Simulation summary

| crystal | system | theory | remark | transition level above valence band of monolayer MoS2 (+1/-1) [eV] |
|---|---|---|---|---|
| O dangling bond (backed by two Al) near the interface of amorphous Al2O3 on monolayer MoS2 | d_int = 1.3 Å (in a-Al2O3, from interface #1) | HISS | one site in one model; the defect moves or rebonds away from this site; includes a wider rearrangement of the stack; its depth differs with its charge; the same calculation in HSE06 missed its lab check | 0.72 |